Computed values

Si(CH3)2(OC(CH3)(CHC(CH3)(O))) adsorbed on Ir(111) by rev-vdW-DF2 => maximum Si-C bond length within the adsorbate 1.89 Å